{"formula": "MoSi2", "sg": "I4/mmm", "case": "dissolved Ti, rich limits set by the pure elements or spontaneous vacancies, ignoring other compounds", "xc": "PBEsol on r²SCAN geometries", "remark": "not checked against measurements; may not be converged with the cell's size; this route is in doubt", "equilibrium interstitial diffusion activation energy Q in the Mo-rich limit, measured from its lowest-energy site [eV]": 6.65, "equilibrium interstitial diffusion activation energy Q in the Si-rich limit, measured from its lowest-energy site [eV]": 8.40}